formula & space group & theory & mean atomic volume [Å3/atom] \\
\hline
Os2BSb & #4 & RPBE & 16.9 \\